First-principles data

Ta5B12 (No. 166) by phonons alone in r2SCAN, at 300 K → electronic mean free path ℓ at T = 300 K calculated with r²SCAN 19.1 nm
CaNbO3 (No. 62) by phonons alone in r2SCAN, at 300 K → electronic mean free path ℓ at T = 300 K calculated with r²SCAN 6.4 nm
CoNi2Be3 (No. 164) by phonons alone in r2SCAN, at 300 K → electronic mean free path ℓ at T = 300 K calculated with r²SCAN 34.8 nm
ZrSi2 (No. 137) by phonons alone in r2SCAN, at 300 K → electronic mean free path ℓ at T = 300 K calculated with r²SCAN 13.0 nm
HoScB4 (P6/mmm) by phonons alone in r2SCAN, at 300 K → electronic mean free path ℓ at T = 300 K calculated with r²SCAN 10.7 nm
rock-salt DySb by phonons alone in r2SCAN, at 300 K → electronic mean free path ℓ at T = 300 K calculated with r²SCAN 32.6 nm
Ta2MoTcNi2B4 (Pmm2) by phonons alone in r2SCAN, at 300 K → electronic mean free path ℓ at T = 300 K calculated with r²SCAN 4.3 nm
B20 PtGa by phonons alone in r2SCAN, at 300 K → electronic mean free path ℓ at T = 300 K calculated with r²SCAN 10.3 nm
TaNi2TeSe (No. 62) by phonons alone in r2SCAN, at 300 K → electronic mean free path ℓ at T = 300 K calculated with r²SCAN 3.4 nm
Zr4Si7 (No. 115) by phonons alone in r2SCAN, at 300 K → electronic mean free path ℓ at T = 300 K calculated with r²SCAN 10.2 nm
CoNi3Be5 (No. 107) by phonons alone in r2SCAN, at 300 K → electronic mean free path ℓ at T = 300 K calculated with r²SCAN 17.9 nm
Sc3ZnAl7Ge (No. 63) by phonons alone in r2SCAN, at 300 K → electronic mean free path ℓ at T = 300 K calculated with r²SCAN 10.3 nm
TiNb4MoSn2 (No. 115) by phonons alone in r2SCAN, at 300 K → electronic mean free path ℓ at T = 300 K calculated with r²SCAN 0.8 nm
ScGa2 (No. 74) by phonons alone in r2SCAN, at 300 K → electronic mean free path ℓ at T = 300 K calculated with r²SCAN 5.7 nm
Zr3B2C2 (No. 166) by phonons alone in r2SCAN, at 300 K → electronic mean free path ℓ at T = 300 K calculated with r²SCAN 19.6 nm
Hg3InS4 (No. 121) by phonons alone in r2SCAN, at 300 K → electronic mean free path ℓ at T = 300 K calculated with r²SCAN 4.4 nm